Simulation summary

Within r2SCAN+rVV10, monoclinic (P21/c) HfO2 with Mg on 6.25% of the cation sites and Mo on 6.25% of the cation sites (stress-free, one quasi-random Hf28Mg2Mo2O64 cell) is found to have a mean Born effective charge of Mg of 2.37 e, a mean Born effective charge of Hf of 5.18 e, a mean Born effective charge of Mo of 6.46 e and a mean Born effective charge of O of -2.54 e.